First-principles data

[DFT-r2SCAN] Zr6TaAlC8 (space group Fm-3m): net moment = 0.00 μB/atom